monoclinic CuGeTe4 [#12] was studied in r²SCAN+rVV10, where its tellurium 5s band centre (filled states only, Fermi level at zero) equals -11.45 eV, its electron occupation of the 5p subshell per tellurium atom equals 4.1 and its tellurium 5p band centre (filled states only, Fermi level at zero) equals -3.23 eV. monoclinic Pt2SbS6 [#12] was studied in r²SCAN+rVV10, where its sulfur 3p band centre (filled states only, Fermi level at zero) equals -4.25 eV. Within r²SCAN+rVV10, orthorhombic La3Sb2P [#70] is found to have an antimony 5p band centre (filled states only, Fermi level at zero) of -1.55 eV, an electron occupation of the 3p subshell per phosphorus atom of 4.0 and a phosphorus 3p band centre (filled states only, Fermi level at zero) of -1.90 eV. rhombohedral chromium uranium selenide (Cr4USe8) [#166] was studied in DFT-r2SCAN, where its selenium 4p band centre (filled states only, Fermi level at zero) equals -2.86 eV. Within r²SCAN+rVV10, monoclinic barium indium antimonide (Ba3In2Sb4) [#12] is found to have an antimony 5s band centre (filled states only, Fermi level at zero) of -8.82 eV, an electron occupation of the 5p subshell per antimony atom of 4.2 and an antimony 5p band centre (filled states only, Fermi level at zero) of -1.94 eV. Within r²SCAN+rVV10, orthorhombic cesium cerium iron selenide (CsCeFeSe3) [#63] is found to have an iron 3d band centre (filled states only, Fermi level at zero) of -3.59 eV, an electron occupation of the 4p subshell per selenium atom of 4.8 and a selenium 4p band centre (filled states only, Fermi level at zero) of -2.96 eV. Within r²SCAN+rVV10, hexagonal potassium cerium selenide (KCe2Se3) [#194] is found to have a selenium 4p band centre (filled states only, Fermi level at zero) of -3.66 eV. Within r²SCAN+rVV10, monoclinic cerium gold chloride (CeAu2Cl6) [#15] is found to have a chlorine 3p band centre (filled states only, Fermi level at zero) of -3.02 eV.